Formula, Space group, Theory, Result
AuCa2CoN, "P4/mmm, no. 123", r2SCAN, modulus of rigidity (G) 45.3 GPa; E-modulus 115 GPa; Poisson's ratio 0.27; calculated density 6.48 g cm⁻³; bulk modulus B 79.0 GPa; universal anisotropy index (5G_V/G_R + K_V/K_R − 6) 1.1
P6Pu5Y, "C2/m, no. 12", r2SCAN, bare plasma frequency ω_pl 1.29 eV; rms electron group velocity at E_F 1.40 ×10⁵ m/s; λ × ρ_0 69.4 ×10⁻¹⁶ Ω m²; smallest intraband plasma frequency 1.22 eV; largest principal value of ω_p 1.39 eV; resistivity–mean free path product along the best axis 50.9 ×10⁻¹⁶ Ω m²